- W2MnRu (Fm-3m): DFT-r2SCAN average volume per atom 14.4 Å³/atom